First-principles data

According to DFT (r2SCAN), Ir7Al [Cmmm] has an energy of formation of -0.2 eV per atom.

According to DFT-LDA, Cu2Ta3PS4 [Pm] has a density of 8.89 g/cm³ and a states at Fermi level of 0.16 per eV per atom.